DFT results

| formula | symmetry | system | theory | remark | result |
|---|---|---|---|---|---|
| Hf3Zn3N | Fd-3m | (100) surface, ending in half a plane of Hf over Hf | DFT-r2SCAN | - | mean specific surface energy 2.22 J m⁻²; azimuthally averaged mean surface stress (tensile > 0) 1.0 N/m |
| orthorhombic perovskite CaZrO3 | - | native O interstitial | DFT-HSE06 | - | charge-state transition level (+3/+2) referenced to the VBM 0.21 eV; charge-state transition level (+3/+2) under the CBM 5.45 eV; charge-state transition level (+2/0) referenced to the VBM 0.88 eV; charge-state transition level (+2/0) under the CBM 4.78 eV; charge-state transition level (0/-2) referenced to the VBM 2.85 eV; charge-state transition level (0/-2) under the CBM 2.81 eV |
| gamma-Ge3N4(100) slab | Fd-3m, No. 227 | terminated by a half-occupied layer of Ge over Ge2N4, from the bulk band edges | DFT-r2SCAN | - | conduction band minimum below the vacuum level 3.79 eV |
| orthorhombic YCuS2(001) slab | P212121, No. 19 | terminated by S over YCu, from the bulk band edges | DFT-r2SCAN | - | ionization potential (IP) 5.66 eV |
| tetragonal CuHg2GaS4(102) slab | I-4, No. 82 | terminated by S over CuHg2GaS2, from the bulk band edges | DFT-HSE06 | - | conduction band minimum below the vacuum level 4.99 eV |
| tetragonal NiPd2Zn3(103) slab | P4/mmm, No. 123 | terminated by NiPd2Zn3 over NiPd2Zn3 | DFT-r2SCAN | - | surface energy 1.43 J m⁻² |
| rhombohedral InGeSe | R-3m, No. 166 | substitutional P impurity at the Se site, defect formation energy minimized over growth conditions | r2SCAN+rVV10 with HSE06 band edges | - | defect formation enthalpy with the Fermi energy at midgap 0.79 eV |
| LaNI | C2/m | - | r2SCAN+rVV10 | - | formation energy from the elements -1.58 eV atom⁻¹ |
| NiRh2F12 | P-1 | - | r2SCAN+U+rVV10 | - | computed monolayer band gap 0.39 eV; computed Eg,dir (monolayer) 0.43 eV |
| monoclinic BiSe2(20-3) slab | C2/m, No. 12 | terminated by Se over Se and Se | r2SCAN+rVV10 | - | surface energy 0.54 J m⁻² |
| Ag3BiTe4 | C2/m | (100) surface, ending in Te over 2 Ag | r2SCAN+rVV10 | - | vacuum work function 5.18 eV |
| trigonal ScSiTe3(0001) slab | P-31m, No. 162 | terminated by 3 Te over Si, from the bulk band edges | DFT-HSE06 | - | conduction band minimum below the vacuum level 4.60 eV |
| trigonal Ba2H3I(10-10) slab | P-3m1, No. 164 | terminated by a half-occupied layer of HI over BaH, from the bulk band edges | DFT-r2SCAN | - | ionization potential (IP) 4.65 eV |
| monoclinic BaIn2As2 | P2/m, No. 10 | - | r2SCAN+rVV10 | - | volume per atom 29.5 Å^3/atom |
| rhombohedral LaGaO3 | - | substitutional Mg impurity at the Ga site | r2SCAN with HSE06 band edges | - | 0–0 transition energy for electron capture starting from charge state 0 4.85 eV; relaxation energy E_rel (electron capture, initial charge 0) 1.01 eV; average vibrational quantum for electron capture by a centre of charge 0 51 meV; lower bound to the Huang-Rhys S factor for electron capture at a centre in charge state 0 19.9; classical electron capture barrier for charge state 0 3.63 eV; PL band maximum ħω_max for radiative capture of a CBM electron in charge state 0 3.84 eV |
| C | Fd-3m | Be on C's site | DFT-HSE06 | - | total magnetization for charge state q = +1 3 Bohr magnetons; total magnetization for charge state q = -1 1 Bohr magnetons; total magnetization for charge state q = -2 0 Bohr magnetons |
| anatase TiO2 | I41/amd | F on O's site next to N on O's site | DFT-HSE06 | F_O–N_O(+6) has rearranged away from the named sites; F_O–N_O(+6) may not be converged | Eb (> 0 is attractive) for EF at midgap -0.17 eV |
| orthorhombic Mo2C | - | Ni at infinite dilution | DFT-r2SCAN | it replaces Mo | E_sol at the solubility limit 1.07 eV; volume change -3.3 Å³ per solute atom |
| wollastonite-1A (CaSiO3) | - | native Si interstitial | DFT-HSE06 | - | charge-state transition level (+4/+2) referenced to the VBM 2.54 eV; charge-state transition level (+4/+2) under the CBM 4.13 eV; charge-state transition level (+2/+1) referenced to the VBM 4.61 eV; charge-state transition level (+2/+1) under the CBM 2.06 eV; charge-state transition level (-1/-2) referenced to the VBM 5.74 eV; charge-state transition level (-1/-2) under the CBM 0.93 eV |
| cubic Na6CdCl8 | Fm-3m, No. 225 | substitutional In impurity at the Cd site | r2SCAN with HSE06 band edges | further charges may be stable | FWHM at room temperature of the luminescence from hole capture by a centre of charge -1 0.64 eV |
| CaFe2O4-type SrIn2O4 | - | H at an interstitial site, defect formation energy minimized over growth conditions | r2SCAN with HSE06 band edges | - | E_f(q = +1, EF = E_VBM) -1.83 eV; E_f(q = 0, EF = E_VBM) 1.61 eV |
| monoclinic PdSO4 | C2/c, No. 15 | substitutional N impurity at the O site, 8f site at (0.17, 0.06, 0.79), most favorable growth conditions for the defect | r2SCAN with HSE06 band edges | - | E_f(q = +1, EF = E_VBM) 2.81 eV; E_f(q = 0, EF = E_VBM) 3.27 eV; E_f(q = -1, EF = E_VBM) 5.42 eV |
| Cd2OSe | I-42d | Se on Cd's site | r2SCAN with HSE06 band edges | further charges may be stable | zero-phonon line for hole capture in charge state +1 0.45 eV; reorganization energy for hole capture by the q = +1 defect 0.55 eV; mean phonon energy of the q → q + 1 hole-capture transition with q = +1 18 meV; lower bound to the Huang-Rhys S factor for hole capture at a centre in charge state +1 30.7; classical NMP hole-capture barrier (initial charge state +1) 0.00 eV |
| trigonal Hg2SeS | P3m1, No. 156 | - | r2SCAN+rVV10 | - | volume per atom 27.3 Å^3/atom |
| monoclinic LiTa3O8 | C2/c, No. 15 | O vacancy defect, Wyckoff position 8f (0.15, 0.05, 0.06) | r2SCAN with HSE06 band edges | further charges may be stable | charge-state transition level (+2/+1) referenced to the VBM 3.83 eV; charge-state transition level (+2/+1) under the CBM 1.11 eV; charge-state transition level (+1/0) referenced to the VBM 3.96 eV; charge-state transition level (+1/0) under the CBM 0.98 eV |
| tetragonal Fe5Al4Si(105) slab | P4/mmm, No. 123 | terminated by Fe5Al4Si over Fe5Al4Si | DFT-r2SCAN | - | vacuum work function 4.58 eV |
| orthorhombic AgHfF5(001) slab | Immm, No. 71 | terminated by F over AgHfF3, from the bulk band edges | DFT-r2SCAN | - | conduction band minimum below the vacuum level 4.00 eV |
| triclinic C16H12N2O8 | P-1, No. 2 | H vacancy defect, Wyck. 2i, x/a = 0.24, y/b = 0.62, z/c = 0.99 | DFT-HSE06 | - | charge-state transition level (+1/0) referenced to the VBM 2.33 eV; charge-state transition level (+1/0) under the CBM 0.91 eV |
| orthorhombic Ca2SnSe3(001) slab | Immm, No. 71 | terminated by a half-occupied layer of SnSe over CaSe | r2SCAN+rVV10 | - | E − E_VBM of occupied surface states 0.34 eV; azimuthally averaged tensile surface stress 0.3 N/m |
| CdP4 | P21/c | Se on P's site, site 4e at 0.26 0.21 0.75, in the growth that favours it most | r2SCAN with HSE06 band edges | further charges may be stable | E_f(q = +1, EF = E_VBM) 0.91 eV; E_f(q = -1, EF = E_VBM) 2.32 eV |
| monoclinic HfO2 | P21/c, No. 14 | complex of a substitutional Mg impurity at the Hf site and a substitutional W impurity at the Hf site | DFT-r2SCAN | the host may rearrange around Mg_Hf–W_Hf(+2) | charge-state transition level (+2/0) referenced to the VBM 0.05 eV |
| trigonal Cd2SeS(11-20) slab | P3m1, No. 156 | terminated by Cd2SeS over Cd2SeS, from the bulk band edges | DFT-HSE06 | - | ionization potential (IP) 6.30 eV |